Simulation summary

Co3Cs2N24 [P21/c] by HSE -> calculated bandgap 3.57 eV
C4H16Br6N2Sn [Pnnm] by r2SCAN+rVV10 shifted to the HSE06 gap -> refractive index na at 589 nm 1.79, n (E ∥ b, λ = 589 nm) 1.81, n (E ∥ c, λ = 589 nm) 1.83
CoZn2Zr [Pmmn] by r²SCAN -> calculated bandgap 0.00 eV
Cu2HfSeTe2 [C2/m] by r²SCAN -> elastic constant C44 21.2 GPa, elastic constant C55 19.2 GPa, elastic constant C66 25.3 GPa, elastic constant C15 13.1 GPa, elastic constant C25 4.2 GPa, elastic constant C35 2.5 GPa
C2CuEuO6 [C2/c] by r2SCAN+U -> magnetic moment at the Eu site 6.33 μB, magnetic moment at the Cu site -0.30 μB
Ca2InMg [Cmcm] by r²SCAN -> mean Ca Bader volume 17.8 Å^3, mean Mg Bader volume 22.0 Å^3, mean In Bader volume 62.6 Å^3
Co2FeTi [P4/mmm] by r²SCAN -> Drude plasma frequency 4.47 eV, rms Fermi velocity ⟨v_F²⟩^(1/2) 4.03 ×10⁵ m/s, ρ·λ 10.8 ×10⁻¹⁶ Ω m², smallest principal plasma frequency 3.93 eV, maximum plasma frequency 4.72 eV, resistivity–mean free path product along the best axis 10.0 ×10⁻¹⁶ Ω m²
KEr2CuSe4 [Cmcm] by r2SCAN shifted to the HSE06 gap -> refractive index na at 589 nm 2.71, n (E ∥ b, λ = 589 nm) 2.62, n (E ∥ c, λ = 589 nm) 2.75